Task: estimate the transition-state theory on optB88-vdW//r2SCAN+rVV10 result for the reaction [C6H6N]* + GaCl3 → Cl* + [C6H6N]GaCl2 at a full inhibitor layer of aniline (bound by aniline + OH* → C6H6N* + H2O; 4.2 per nm²) on amorphous HfO<sub>2</sub> with 6.7 OH per 100 Å² of surface (1.19 nm² surface unit cell, gas-phase pressure of 10 Pa) (remark: not checked against measurements; from a constrained structure, not a true saddle; in the adsorbed product the ligand only bridges to the surface; one patch of a glass that a learned potential made; the top may be a constrained point on the way into the layer; with estimated vibrations).
Answer: log10 of the net rate per site in s⁻¹ at 150 °C, ignoring competing reactions 0.2, log10 of the net rate per site in s⁻¹ at 250 °C, ignoring competing reactions -0.1 and log10 of the net rate per site in s⁻¹ at 350 °C, ignoring competing reactions -0.2

Q: What does transition-state theory on optB88-vdW//r2SCAN+rVV10 give for the reaction RuCpEt(CO)2 → Ru(C5H5)Et(CO)* + CO* (RuCpEt(CO)2 = dicarbonyl(cyclopentadienyl)(ethyl)ruthenium) on bare TiN(100) surface (1.16 nm² surface unit cell, gas-phase pressure of 10 Pa) (remark: r2SCAN+rVV10 missed its lab check on sticking probabilities; the product can fall back, so it assumes a further step that takes 1 s; with estimated vibrations)?
A: The log10 of the net rate per site in s⁻¹ at 150 °C, ignoring competing reactions is -5.8, the log10 of the net rate per site in s⁻¹ at 250 °C, ignoring competing reactions is -5.8, the log10 of the net rate per site in s⁻¹ at 350 °C, ignoring competing reactions is -7.5 and the log10 of the net rate per site in s⁻¹ at 450 °C, ignoring competing reactions is -8.6.